(010)-oriented monoclinic Cs₂AuBi surface (P2₁/m) by r2SCAN -> surface energy 0.13 J/m^2
BaCu2S2 (I4/mmm), (103) surface by r2SCAN -> ionisation energy 3.50 eV
(111)-oriented orthorhombic dihafnium silicide surface (Pnma) by r2SCAN -> surface energy 2.06 J/m^2
Ag2ZnSnS3 (P21) by PET-MAD, harmonic, on a structure that the potential relaxed and DFT didn't -> lowest Γ-point optical phonon frequency from a machine-learned potential (negative if imaginary) 28 cm^-1, ω_max(Γ) (MLIP, no LO-TO splitting) 320 cm^-1, lowest phonon frequency at cell-doubling wavevectors from a machine-learning potential (negative if imaginary) 21 cm^-1, largest imaginary phonon frequency from a machine-learning potential (given as negative, 0 if none) 0 cm^-1, MLIP maximum phonon frequency 329 cm^-1, ⟨ω_ph⟩ (ML potential) 160 cm^-1
monoclinic Sn₄As₂Se (C2/m) by r²SCAN+rVV10 -> E_form -0.17 eV/atom
triclinic InTi₂RuO₅ (P1̄) by r²SCAN+U -> E_form -2.46 eV/atom
hexagonal Y₃MoN₅ (P6₃mc) by r2SCAN -> theoretical density 5.27 g cm⁻³, formation energy ΔE_cp relative to the most competing phases 10 meV/atom, crystal binding energy relative to isolated atoms 6.14 eV/atom
(101̄0)-oriented trigonal Be₅BO₅N surface (P3m1) by r2SCAN (remark: may be polar) -> surface energy 1.80 J/m^2